Computed values

CrAg2F6 in No. 164 by PBE+U -> cell length a 9.826 Å, lattice parameter c 4.763 Å
Hg2SSe in P63mc by Stillinger-Weber (force field) -> elastic stiffness coefficient c44 19.20 GPa, ν_H 0.340, polycrystalline P-wave velocity 3.313 km/s, S-wave velocity of the polycrystalline material 1.632 km/s, elastic Debye temperature θ_D 182.8 K
beta-V2N in P-31m by DFT (PBEsol) -> D_calc 6.296 g/cc, mean NN distance 1.972 Å, cell length a 4.852 Å, lattice parameter c 4.497 Å, ⟨d_NN⟩ (V site, 3-fold coordination) 1.973 Å; vs measured: density = 5.99 g/cm³ (specific gravity), a = 4.91, c = 4.55 Å (β, hexagonal, beta phase, range VN0.37 to VN0.493)
Cd3STe2 in No. 8, (001) plane strained biaxially by +2.4%, remaining dimensions unchanged by Stillinger-Weber (force field) -> strain energy 12.05 meV per atom, mean in-plane stress σ_∥ (positive = tensile) 2.519 GPa